Calculated properties

| Crystal | Space group | Theory | Enthalpy of mixing ΔH_mix from the R-3m end members MgZnO2 and CdZnO2 [meV/atom] |
|---|---|---|---|
| Cd1 Mg1 O4 Zn2 | No. 10 | DFT (PBEsol) | 42.94 |